Simulation summary

BaCoO$_{3}$ (100) surface (space group Cmcm), 5.7 Å thick layer; HSEsol; largest local spin magnetic moment μ$_{spin}$ 2.153 μ_B
Rb$_{2}$K$_{4}$SbBi (space group P$\bar{6}$m2), barium on the rubidium site ($\mathrm{Ba_{Rb}}$) (next to 3 Bi and 6 K), 1/6 substitution; HSEsol; largest local spin magnetic moment μ$_{spin}$ 0.011 μ_B